PET-OMat-S (machine-learned potential) predicts that the (001) face of Ni8Sn2Sb (nickel tin antimonide) (Immm) (16.4 Å thin film) has a γ_surf of 1.77 J/m².
optPBE-vdW predicts that the Ag3AsS4 (100) surface (I-42m) (5.6 Å thin film) (remark: doubtful: it includes the strain energy of another functional's geometry) has a γ_surf of 0.42 J/m².